First-principles data

crystal; symmetry; theory; remark; formation energy [eV/atom]
Nb6C5N; C2/m; DFT (r2SCAN); -; -0.79
Sb2Ga2P3As; Pm; DFT-PBE; -; -0.04
AuAlTe2; P3m1; BLYP; -; -0.28
In3P2As; P3m1; DFT (r2SCAN); doubtful: it includes the strain energy of another functional's geometry; -0.38